Simulation summary

CaCo(AsO4)F [C2/c]
functional: HSE06
calculated least direct gap: 4.41 eV

LaAgO2 [R-3m]
functional: r2SCAN
energy of formation: -2.37 eV per atom

Pr2O3 (dipraseodymium trioxide) [Ia-3, cubic]
functional: r2SCAN
mean Bader basin volume (Pr): 18.6 Å³
mean Bader basin volume (O): 17.3 Å³

KSbO3-type Bi3Ir3O11
functional: r2SCAN
states at Fermi level with spin-orbit coupling: 0.30 per eV per atom

CsVO(PO4) [P212121, orthorhombic]
functional: r2SCAN+U
bulk over shear modulus: 2.01
longitudinal sound speed: 3.67 km/s
transverse sound speed: 2.01 km/s
mean sound speed: 2.24 km/s
Debye temperature: 257 K
minimum lattice thermal conductivity: 0.64 W/(m K)

C19H14N4OS [P-1, triclinic]
functional: r2SCAN+rVV10
mean Bader charge (C): 0.21 e
mean Bader charge (H): 0.08 e
mean Bader charge (O): -1.18 e
mean Bader charge (N): -1.02 e
mean Bader charge (S): 0.19 e

LaIrAuSn2 [P21/m, monoclinic]
functional: r2SCAN
interband ε2 (3 eV): 10
interband ε2 (5 eV): 7.4

AgCoScF6 [P-31c, trigonal]
functional: r2SCAN+U
electron density of states mass: 0.48 m_e
effective density of conduction states at 300 K: 8.3e+18 per cm³
distance to the next conduction band of its spin: 1.04 eV
distance to the conduction bottom of the other spin: 0.12 eV
hole mass: 9.7 m_e
hole density of states mass: 11 m_e

CeMgNi4 [F-43m, cubic]
functional: r2SCAN
shear modulus: 59.2 GPa
Young's modulus: 155 GPa
Poisson ratio: 0.31
density: 7.86 g/cm³
hydrostatic bulk modulus: 138 GPa
universal anisotropy index: 0.34

RbMnCl3·2H2O [P-1]
functional: r2SCAN+U
distance to the next valence band of its spin: 0.12 eV

LiInSe2 [R-3m]
functional: r2SCAN
field gradient Vzz (Li): 0.01 ×10²¹ V/m²
field gradient's asymmetry (Li): 0.00
quadrupole coupling size (Li): 0.010 MHz
highest NQR line (Li): 0.005 MHz
field gradient Vzz (In): 0.21 ×10²¹ V/m²
field gradient's asymmetry (In): 0.00

BaFe2Nb2O9 [Fmm2, orthorhombic]
functional: HSE06
sizes of the largest moments within atomic spheres (Fe): 3.77 μB
sizes of the largest moments within atomic spheres (O): 0.22 μB

Ba2CaPd4Bi3 [P-4m2]
functional: r2SCAN+rVV10
unscreened plasma energy of free electrons: 3.05 eV
least unscreened plasma energy over polarisations: 2.17 eV
lowest plasmon: 11.02 eV
sunlight absorbed by an opaque piece: 52 %
daylight through a 10 nm film: 42 %
width of hyperbolic range: 0.00 eV

anti-K2NiF4-type Ca4Sb2O
functional: r2SCAN+rVV10 shifted to the HSE06 gap
calculated onset above band gap: 0.30 eV
onset of direct absorption at 10 per μm: 2.41 eV
direct absorption at 589 nm: 5.0 per μm
efficiency of an ideal solar cell 0.5 μm thick by direct absorption: 20.8 %

M′-samarium orthotantalate
functional: r2SCAN
electron density of states mass: 2.6 m_e
effective density of conduction states at 300 K: 1.1e+20 per cm³
distance to the next conduction band: 0.17 eV
hole mass: 2.1 m_e
hole density of states mass: 2.2 m_e
effective density of valence states at 300 K: 8.2e+19 per cm³

C14H9Cl2N3O3S [P-1, triclinic]
functional: r2SCAN+rVV10
electrons per atom (filled shells, C 2p): 2.6
band centre from the valence band top (filled shells, C 2p): -5.35 eV
electrons per atom (filled shells, H 1s): 0.6
band centre from the valence band top (filled shells, H 1s): -6.57 eV
electrons per atom (filled shells, O 2p): 4.4
band centre from the valence band top (filled shells, O 2p): -4.11 eV